a-InGaZnO (In:Ga:Zn = 1:1:2), O atom (of those within 4 Å) whose 1s level changes most at an O vacancy (charge 0) by r²SCAN with half a core hole (remark: such values missed their lab check; a learned potential made the glass; some sites may ionize in a larger cell; some sites aren't minima in HSE06; some sites include a lasting rearrangement of the glass) → 1σ width of the distribution of O K-edge absorption centroid shifts over 32 sites 0.26 eV, defect-induced shift of the O K-edge XANES centroid for the same atom (mean of the 4 sites with 2 Ga + 1 Zn coordination) 0.16 eV, defect-induced shift of the O K-edge XANES centroid for the same atom (mean of the 3 sites with 1 Ga + 3 Zn coordination) -0.23 eV, ΔE_centroid(O K-edge), defect minus pristine at the same atom, mean of 3 sites bonded to 1 In, 1 Ga and 1 Zn 0.15 eV, ΔE_centroid(O K-edge), defect minus pristine at the same atom, mean of 7 sites bonded to 1 In, 1 Ga and 2 Zn -0.18 eV, defect-induced shift of the O K-edge XANES centroid for the same atom (mean of the 3 sites with 1 In + 3 Zn coordination) -0.02 eV
a-InGaZnO (In:Ga:Zn = 1:2:1), hydroxyl's O at interstitial H (charge +1) by LAK with a full core hole on r²SCAN geometries (remark: such values missed their lab check; a learned potential made the glass; some sites include a lasting rearrangement of the glass) → 1σ width of the distribution of O K-edge absorption centroid shifts over 32 sites 0.24 eV, O K-edge XANES centre-of-gravity shift relative to the defect-free host at the same atom, averaged over the 8 sites coordinated by 2 Ga 0.95 eV, defect-induced shift of the O K-edge XANES centroid for the same atom (mean of the 5 sites with 1 Ga + 1 Zn coordination) 0.89 eV, defect-induced shift of the O K-edge XANES centroid for the same atom (mean of the 3 sites with 2 In + 1 Zn coordination) 0.82 eV, defect-induced shift of the O K-edge XANES centroid for the same atom (mean of the 5 sites with 1 In + 1 Ga coordination) 1.26 eV, ΔE_centroid(O K-edge), defect minus pristine at the same atom, mean of 3 sites bonded to 1 In, 1 Ga and 1 Zn 0.87 eV